- C in No. 227, O-vacancy complex (OC–VC), charge-state-specific ground-state geometry: hybrid DFT (HSE06) (remark: the spin is unsure) change in formation energy at a hydrostatic volume change of -1.5% (charge -1, Fermi level at the valence band top) 93 meV, change in formation energy at a hydrostatic volume change of +1.5% (charge -1, Fermi level at the valence band top) -104 meV, change in formation energy at -2% biaxial strain in the (001) plane in the most favourable orientation (charge -1, Fermi level at the valence band top) -178 meV, change in formation energy at +2% biaxial strain in the (001) plane in the most favourable orientation (charge -1, Fermi level at the valence band top) -657 meV, change in formation energy at -1% strain under uniaxial stress along [110] in the most favourable orientation (charge -1, Fermi level at the valence band top) -136 meV, change in formation energy at +1% strain under uniaxial stress along [110] in the most favourable orientation (charge -1, Fermi level at the valence band top) -205 meV
- monoclinic HfO₂, pair made of a Nb-for-Hf substitution and a Sr-for-Hf substitution (NbHf–SrHf), charge-state-specific ground-state geometry: hybrid DFT (HSE06) (remark: the supercell may bias an open shell's anisotropy; not checked against measurements) change in formation energy at a hydrostatic volume change of -1.5% (charge -2, Fermi level at the valence band top) 238 meV, change in formation energy at a hydrostatic volume change of +1.5% (charge -2, Fermi level at the valence band top) -225 meV, change in formation energy at -2% biaxial strain in the (001) plane (charge -2, Fermi level at the valence band top) 642 meV, change in formation energy at +2% biaxial strain in the (001) plane (charge -2, Fermi level at the valence band top) -567 meV, change in formation energy at -1% strain under uniaxial stress along [100] (charge -2, Fermi level at the valence band top) 150 meV, change in formation energy at +1% strain under uniaxial stress along [100] (charge -2, Fermi level at the valence band top) -156 meV
- wurtzite ZnO in P63mc, In on Zn's site next to a vacancy of Zn, in its lowest form at each charge: hybrid DFT (HSE06) (remark: not checked against measurements) change in formation energy at a hydrostatic volume change of -1.5% (charge 0) 95 meV, change in formation energy at a hydrostatic volume change of +1.5% (charge 0) -116 meV, change in formation energy at -2% biaxial strain in the (001) plane (charge 0) 203 meV, change in formation energy at +2% biaxial strain in the (001) plane (charge 0) -327 meV, change in formation energy at -1% strain under uniaxial stress along [100] in the most favourable orientation (charge 0) 29 meV, change in formation energy at +1% strain under uniaxial stress along [100] in the most favourable orientation (charge 0) -44 meV
- α-quartz SiO₂, pair made of a C-for-Si substitution and a C-for-Si substitution (CSi–CSi), charge-state-specific ground-state geometry: hybrid DFT (HSE06) (remark: the supercell may bias an open shell's anisotropy; not checked against measurements) change in formation energy at a hydrostatic volume change of -1.5% (charge +1, Fermi level at the valence band top) -74 meV, change in formation energy at a hydrostatic volume change of +1.5% (charge +1, Fermi level at the valence band top) 80 meV, change in formation energy at -2% biaxial strain in the (001) plane (charge +1, Fermi level at the valence band top) -263 meV, change in formation energy at +2% biaxial strain in the (001) plane (charge +1, Fermi level at the valence band top) 271 meV, change in formation energy at -1% strain under uniaxial stress along [100] in the most favourable orientation (charge +1, Fermi level at the valence band top) -92 meV, change in formation energy at +1% strain under uniaxial stress along [100] in the most favourable orientation (charge +1, Fermi level at the valence band top) 21 meV
- monoclinic ZrO₂, pair made of a Sc-for-Zr substitution and an interstitial H atom (Sc_Zr–Hᵢ), charge-state-specific ground-state geometry: hybrid DFT (HSE06) (remark: the pair may not be bound; not checked against measurements) change in formation energy at a hydrostatic volume change of -1.5% (charge -2, Fermi level at the valence band top) 87 meV, change in formation energy at a hydrostatic volume change of +1.5% (charge -2, Fermi level at the valence band top) -47 meV, change in formation energy at +2% biaxial strain in the (001) plane (charge -2, Fermi level at the valence band top) -249 meV, change in formation energy at -1% strain under uniaxial stress along [100] (charge -2, Fermi level at the valence band top) 122 meV, change in formation energy at +1% strain under uniaxial stress along [100] (charge -2, Fermi level at the valence band top) -113 meV
- zinc-blende GaAs in No. 216, pair made of a Ga antisite on the As site and an interstitial H atom (Ga_As–Hᵢ), charge-state-specific ground-state geometry: hybrid DFT (HSE06) change in formation energy at a hydrostatic volume change of -1.5% (charge -1, Fermi level at the valence band top) 77 meV, change in formation energy at a hydrostatic volume change of +1.5% (charge -1, Fermi level at the valence band top) -82 meV, change in formation energy at -2% biaxial strain in the (001) plane in the most favourable orientation (charge -1, Fermi level at the valence band top) 20 meV, change in formation energy at +2% biaxial strain in the (001) plane in the most favourable orientation (charge -1, Fermi level at the valence band top) -275 meV, change in formation energy at -1% strain under uniaxial stress along [110] in the most favourable orientation (charge -1, Fermi level at the valence band top) -35 meV, change in formation energy at +1% strain under uniaxial stress along [110] in the most favourable orientation (charge -1, Fermi level at the valence band top) -69 meV
- 4H-SiC, pair made of an Al-for-Si substitution and a Mg-for-Si substitution (AlSi–MgSi), charge-state-specific ground-state geometry: hybrid DFT (HSE06) (remark: the spin is unsure; not checked against measurements) change in formation energy at a hydrostatic volume change of -1.5% (charge 0) 242 meV, change in formation energy at a hydrostatic volume change of +1.5% (charge 0) -241 meV, change in formation energy at -2% biaxial strain in the (001) plane (charge 0) 559 meV, change in formation energy at +2% biaxial strain in the (001) plane (charge 0) -617 meV, change in formation energy at -1% strain under uniaxial stress along [100] in the most favourable orientation (charge 0) 103 meV, change in formation energy at +1% strain under uniaxial stress along [100] in the most favourable orientation (charge 0) -128 meV
- Si2N2O in Cmc21, F on O's site next to F on O's site, in its lowest form at each charge: hybrid DFT (HSE06) (remark: not checked against measurements) change in formation energy at a hydrostatic volume change of -1.5% (charge 0) -59 meV, change in formation energy at a hydrostatic volume change of +1.5% (charge 0) 64 meV, change in formation energy at -2% biaxial strain in the (001) plane (charge 0) -305 meV, change in formation energy at +2% biaxial strain in the (001) plane (charge 0) 262 meV, change in formation energy at -1% strain under uniaxial stress along [100] (charge 0) -143 meV, change in formation energy at +1% strain under uniaxial stress along [100] (charge 0) 130 meV
- beta-Si3N4 in P63/m, B on Si's site next to Ge on Si's site, in its lowest form at each charge: hybrid DFT (HSE06) (remark: the supercell may bias an open shell's anisotropy; not checked against measurements) change in formation energy at a hydrostatic volume change of -1.5% (charge 0) -69 meV, change in formation energy at a hydrostatic volume change of +1.5% (charge 0) 62 meV, change in formation energy at -2% biaxial strain in the (001) plane (charge 0) -59 meV, change in formation energy at +2% biaxial strain in the (001) plane (charge 0) -26 meV, change in formation energy at -1% strain under uniaxial stress along [100] in the most favourable orientation (charge 0) -17 meV, change in formation energy at +1% strain under uniaxial stress along [100] in the most favourable orientation (charge 0) -11 meV
- alpha-Al₂O₃, pair made of a La-for-Al substitution and a Zn-for-Al substitution (LaAl–ZnAl), charge-state-specific ground-state geometry: hybrid DFT (HSE06) (remark: not checked against measurements) change in formation energy at a hydrostatic volume change of -1.5% (charge -1, Fermi level at the valence band top) 558 meV, change in formation energy at a hydrostatic volume change of +1.5% (charge -1, Fermi level at the valence band top) -548 meV, change in formation energy at -2% biaxial strain in the (001) plane (charge -1, Fermi level at the valence band top) 1510 meV, change in formation energy at +2% biaxial strain in the (001) plane (charge -1, Fermi level at the valence band top) -1637 meV, change in formation energy at -1% strain under uniaxial stress along [100] in the most favourable orientation (charge -1, Fermi level at the valence band top) 234 meV, change in formation energy at +1% strain under uniaxial stress along [100] in the most favourable orientation (charge -1, Fermi level at the valence band top) -322 meV
- zinc-blende GaP in F-43m, Mg on Ga's site next to O on P's site, in its lowest form at each charge: hybrid DFT (HSE06) (remark: not checked against measurements) change in formation energy at a hydrostatic volume change of -1.5% (charge -1, Fermi level at the valence band top) -69 meV, change in formation energy at a hydrostatic volume change of +1.5% (charge -1, Fermi level at the valence band top) 59 meV, change in formation energy at -2% biaxial strain in the (001) plane in the most favourable orientation (charge -1, Fermi level at the valence band top) -324 meV, change in formation energy at +2% biaxial strain in the (001) plane in the most favourable orientation (charge -1, Fermi level at the valence band top) -119 meV, change in formation energy at -1% strain under uniaxial stress along [110] in the most favourable orientation (charge -1, Fermi level at the valence band top) -138 meV, change in formation energy at +1% strain under uniaxial stress along [110] in the most favourable orientation (charge -1, Fermi level at the valence band top) -65 meV
- zinc-blende InP, Pd-for-In substitution (PdIn), charge-state-specific ground-state geometry: hybrid DFT (HSE06) (remark: the same atoms are lower as another defect; the spin is unsure) change in formation energy at a hydrostatic volume change of -1.5% (charge +1, Fermi level at the valence band top) -81 meV, change in formation energy at a hydrostatic volume change of +1.5% (charge +1, Fermi level at the valence band top) 76 meV, change in formation energy at -2% biaxial strain in the (001) plane in the most favourable orientation (charge +1, Fermi level at the valence band top) -103 meV, change in formation energy at +2% biaxial strain in the (001) plane in the most favourable orientation (charge +1, Fermi level at the valence band top) 98 meV, change in formation energy at -1% strain under uniaxial stress along [110] in the most favourable orientation (charge +1, Fermi level at the valence band top) -20 meV, change in formation energy at +1% strain under uniaxial stress along [110] in the most favourable orientation (charge +1, Fermi level at the valence band top) 26 meV
- rhombohedral LaAlO₃ in No. 167, pair made of a Mg-for-Al substitution and an interstitial H atom (Mg_Al–Hᵢ), charge-state-specific ground-state geometry: hybrid DFT (HSE06) (remark: rough, as the host's stress is far from linear; not checked against measurements) change in formation energy at a hydrostatic volume change of -1.5% (charge 0) 190 meV, change in formation energy at a hydrostatic volume change of +1.5% (charge 0) -189 meV, change in formation energy at +2% biaxial strain in the (001) plane (charge 0) -487 meV, change in formation energy at -1% strain under uniaxial stress along [100] in the most favourable orientation (charge 0) 13 meV, change in formation energy at +1% strain under uniaxial stress along [100] in the most favourable orientation (charge 0) -64 meV
- rutile SnO₂, Fe-for-Sn substitution (FeSn), charge-state-specific ground-state geometry: hybrid DFT (HSE06) (remark: the supercell may bias an open shell's anisotropy; not checked against measurements) change in formation energy at a hydrostatic volume change of -1.5% (charge +1, Fermi level at the valence band top) -192 meV, change in formation energy at a hydrostatic volume change of +1.5% (charge +1, Fermi level at the valence band top) 176 meV, change in formation energy at -2% biaxial strain in the (001) plane (charge +1, Fermi level at the valence band top) -296 meV, change in formation energy at +2% biaxial strain in the (001) plane (charge +1, Fermi level at the valence band top) 194 meV, change in formation energy at -1% strain under uniaxial stress along [100] (charge +1, Fermi level at the valence band top) -29 meV, change in formation energy at +1% strain under uniaxial stress along [100] (charge +1, Fermi level at the valence band top) 23 meV
- β-Ga₂O₃ in No. 12, pair made of a Ca-for-Ga substitution and an interstitial Li atom (Ca_Ga–Liᵢ), charge-state-specific ground-state geometry: hybrid DFT (HSE06) (remark: not checked against measurements) change in formation energy at a hydrostatic volume change of -1.5% (charge 0) 315 meV, change in formation energy at a hydrostatic volume change of +1.5% (charge 0) -307 meV, change in formation energy at -2% biaxial strain in the (001) plane (charge 0) 791 meV, change in formation energy at +2% biaxial strain in the (001) plane (charge 0) -762 meV, change in formation energy at -1% strain under uniaxial stress along [100] (charge 0) 154 meV, change in formation energy at +1% strain under uniaxial stress along [100] (charge 0) -155 meV
- zircon-type HfSiO₄, pair made of a N-for-O substitution and a Si antisite on the Hf site (NO–SiHf), charge-state-specific ground-state geometry: hybrid DFT (HSE06) (remark: not checked against measurements) change in formation energy at a hydrostatic volume change of -1.5% (charge +1, Fermi level at the valence band top) -207 meV, change in formation energy at a hydrostatic volume change of +1.5% (charge +1, Fermi level at the valence band top) 163 meV, change in formation energy at -2% biaxial strain in the (001) plane (charge +1, Fermi level at the valence band top) -763 meV, change in formation energy at -1% strain under uniaxial stress along [100] in the most favourable orientation (charge +1, Fermi level at the valence band top) -180 meV, change in formation energy at +1% strain under uniaxial stress along [100] in the most favourable orientation (charge +1, Fermi level at the valence band top) 119 meV
- diamond-cubic Ge in No. 227, pair made of As at a substitutional site and As at a substitutional site (AsGe–AsGe), charge-state-specific ground-state geometry: hybrid DFT (HSE06) (remark: the pair may not be bound) change in formation energy at a hydrostatic volume change of -1.5% (charge +2, Fermi level at the valence band top) 40 meV, change in formation energy at a hydrostatic volume change of +1.5% (charge +2, Fermi level at the valence band top) -39 meV, change in formation energy at -2% biaxial strain in the (001) plane in the most favourable orientation (charge +2, Fermi level at the valence band top) 264 meV, change in formation energy at +2% biaxial strain in the (001) plane in the most favourable orientation (charge +2, Fermi level at the valence band top) 281 meV, change in formation energy at -1% strain under uniaxial stress along [110] in the most favourable orientation (charge +2, Fermi level at the valence band top) 152 meV, change in formation energy at +1% strain under uniaxial stress along [110] in the most favourable orientation (charge +2, Fermi level at the valence band top) 69 meV
- wurtzite AlN in No. 186, pair made of a Be-for-Al substitution and a Be-for-Al substitution (BeAl–BeAl), charge-state-specific ground-state geometry: hybrid DFT (HSE06) (remark: the pair may not be bound; not checked against measurements) change in formation energy at a hydrostatic volume change of -1.5% (charge -2, Fermi level at the valence band top) -155 meV, change in formation energy at a hydrostatic volume change of +1.5% (charge -2, Fermi level at the valence band top) 138 meV, change in formation energy at -2% biaxial strain in the (001) plane (charge -2, Fermi level at the valence band top) 51 meV, change in formation energy at +2% biaxial strain in the (001) plane (charge -2, Fermi level at the valence band top) -164 meV, change in formation energy at -1% strain under uniaxial stress along [100] in the most favourable orientation (charge -2, Fermi level at the valence band top) 20 meV, change in formation energy at +1% strain under uniaxial stress along [100] in the most favourable orientation (charge -2, Fermi level at the valence band top) -35 meV
- Cu2O in Pn-3m, Na on Cu's site next to interstitial H, in its lowest form at each charge: hybrid DFT (HSE06) (remark: the supercell may bias an open shell's anisotropy; not checked against measurements) change in formation energy at a hydrostatic volume change of -1.5% (charge 0) 103 meV, change in formation energy at a hydrostatic volume change of +1.5% (charge 0) -105 meV, change in formation energy at -2% biaxial strain in the (001) plane in the most favourable orientation (charge 0) -15 meV, change in formation energy at +2% biaxial strain in the (001) plane in the most favourable orientation (charge 0) -77 meV, change in formation energy at -1% strain under uniaxial stress along [110] in the most favourable orientation (charge 0) -17 meV, change in formation energy at +1% strain under uniaxial stress along [110] in the most favourable orientation (charge 0) -22 meV
- hexagonal La₂O₃, pair made of a Hf-for-La substitution and a Sr-for-La substitution (HfLa–SrLa), charge-state-specific ground-state geometry: hybrid DFT (HSE06) (remark: unreliable, as a carrier is only weakly bound; depends on the cell's size; not checked against measurements) change in formation energy at a hydrostatic volume change of -1.5% (charge -2, Fermi level at the valence band top) 70 meV, change in formation energy at a hydrostatic volume change of +1.5% (charge -2, Fermi level at the valence band top) -101 meV, change in formation energy at -2% biaxial strain in the (001) plane (charge -2, Fermi level at the valence band top) -103 meV, change in formation energy at +2% biaxial strain in the (001) plane (charge -2, Fermi level at the valence band top) -294 meV, change in formation energy at -1% strain under uniaxial stress along [100] in the most favourable orientation (charge -2, Fermi level at the valence band top) -77 meV, change in formation energy at +1% strain under uniaxial stress along [100] in the most favourable orientation (charge -2, Fermi level at the valence band top) -47 meV
- cubic Y₂O₃ in No. 206, pair made of a Hf-for-Y substitution and an interstitial H atom (Hf_Y–Hᵢ), charge-state-specific ground-state geometry: hybrid DFT (HSE06) (remark: not checked against measurements) change in formation energy at a hydrostatic volume change of -1.5% (charge 0) -68 meV, change in formation energy at a hydrostatic volume change of +1.5% (charge 0) 66 meV, change in formation energy at -2% biaxial strain in the (001) plane in the most favourable orientation (charge 0) -80 meV, change in formation energy at +2% biaxial strain in the (001) plane in the most favourable orientation (charge 0) 97 meV, change in formation energy at -1% strain under uniaxial stress along [110] in the most favourable orientation (charge 0) -40 meV, change in formation energy at +1% strain under uniaxial stress along [110] in the most favourable orientation (charge 0) -2 meV
- zinc-blende ZnSe, interstitial Se (Seᵢ), charge-state-specific ground-state geometry: hybrid DFT (HSE06) (remark: not checked against measurements) change in formation energy at a hydrostatic volume change of -1.5% (charge 0) 173 meV, change in formation energy at a hydrostatic volume change of +1.5% (charge 0) -168 meV, change in formation energy at -2% biaxial strain in the (001) plane in the most favourable orientation (charge 0) 79 meV, change in formation energy at +2% biaxial strain in the (001) plane in the most favourable orientation (charge 0) -302 meV, change in formation energy at -1% strain under uniaxial stress along [110] in the most favourable orientation (charge 0) 21 meV, change in formation energy at +1% strain under uniaxial stress along [110] in the most favourable orientation (charge 0) -77 meV
- wurtzite GaN in No. 186, pair made of a B-for-Ga substitution and a Zn-for-Ga substitution (BGa–ZnGa), charge-state-specific ground-state geometry: hybrid DFT (HSE06) (remark: not checked against measurements) change in formation energy at a hydrostatic volume change of -1.5% (charge -1, Fermi level at the valence band top) -220 meV, change in formation energy at a hydrostatic volume change of +1.5% (charge -1, Fermi level at the valence band top) 208 meV, change in formation energy at -2% biaxial strain in the (001) plane (charge -1, Fermi level at the valence band top) -531 meV, change in formation energy at +2% biaxial strain in the (001) plane (charge -1, Fermi level at the valence band top) 312 meV, change in formation energy at -1% strain under uniaxial stress along [100] in the most favourable orientation (charge -1, Fermi level at the valence band top) -132 meV, change in formation energy at +1% strain under uniaxial stress along [100] in the most favourable orientation (charge -1, Fermi level at the valence band top) 32 meV
- zinc-blende AlAs in No. 216, Zn-for-Al substitution (ZnAl), charge-state-specific ground-state geometry: hybrid DFT (HSE06) (remark: not checked against measurements) change in formation energy at a hydrostatic volume change of -1.5% (charge -1, Fermi level at the valence band top) 6 meV, change in formation energy at a hydrostatic volume change of +1.5% (charge -1, Fermi level at the valence band top) -8 meV, change in formation energy at -2% biaxial strain in the (001) plane in the most favourable orientation (charge -1, Fermi level at the valence band top) -70 meV, change in formation energy at +2% biaxial strain in the (001) plane in the most favourable orientation (charge -1, Fermi level at the valence band top) -140 meV, change in formation energy at -1% strain under uniaxial stress along [110] in the most favourable orientation (charge -1, Fermi level at the valence band top) -60 meV, change in formation energy at +1% strain under uniaxial stress along [110] in the most favourable orientation (charge -1, Fermi level at the valence band top) -34 meV